Computed values

Compound	Space group	System	Method	Remark	Result
AgCeCu2	P63/mmc	-	PBEsol+SOC	doubtful: the average over energy may be far from the value at the Fermi level itself, and can even change the other way	density of states within about 0.2 eV of the Fermi level 2.082 states/eV per atom
Ir3CuAl6	P3m1	+2% biaxial strain in the (0001) plane	v2-sregTM	-	density of states within about 0.2 eV of the Fermi level 0.439 states/eV per atom
Ag<sub>5</sub>Li<sub>3</sub>	P4/mmm	-1% (110) biaxial strain	DFT-PBEsol	-	density of states within about 0.2 eV of the Fermi level 0.337 states/eV per atom; energy relative to the unstrained cell 0.811 meV/atom; mean in-plane stress, positive in tension -0.618 GPa
Ba<sub>3</sub>Pd<sub>2</sub>Cd<sub>2</sub>	Immm	at the lattice parameters of Ba<sub>3</sub>Pd<sub>2</sub>Zn<sub>2</sub>	DFT (LDA)	-	density of states within about 0.2 eV of the Fermi level 0.529 states/eV per atom
Ta<sub>4</sub>Ti<sub>3</sub>	P6/mmm	-	r2SCAN-L	-	density of states within about 0.2 eV of the Fermi level 1.713 states/eV per atom
Ru4IrPdGe2	P-4m2	on the lattice of Fe4IrPdGe2	DFT-HSE06	doubtful: it relaxed to a cell whose proportions differ from the given one's by over 8%	density of states within about 0.2 eV of the Fermi level 0.447 states/eV per atom
AuPb	P2<sub>1</sub>/m	at the lattice parameters of AuSn	DFT-r2SCAN	-	density of states within about 0.2 eV of the Fermi level 0.360 states/eV per atom; mean Fermi velocity 10.20 10⁵ m/s
CoNiCu	P4/nmm	-	DFT-PBEsol	-	density of states within about 0.2 eV of the Fermi level 0.899 states/eV per atom; spin polarisation near the Fermi level -61.95 %; largest spin moment on one atom 1.639 μB
MoNi<sub>5</sub>	Cmmm	-	DFT (LDA)	-	density of states within about 0.2 eV of the Fermi level 0.903 states/eV per atom
Ir2C	Pnnm	on the lattice of Co2C	v2-sregTM	-	density of states within about 0.2 eV of the Fermi level 0.302 states/eV per atom
Y<sub>2</sub>PdMn<sub>3</sub>Ga<sub>4</sub>	P-4m2	-	optB88-vdW+SOC	-	density of states within about 0.2 eV of the Fermi level 0.801 states/eV per atom; largest spin moment on one atom 3.291 μB; largest orbital moment on one atom, in size 0.018 μB
Nb<sub>6</sub>MnIn	Pm-3	-	DFT (LDA)	-	density of states within about 0.2 eV of the Fermi level 0.699 states/eV per atom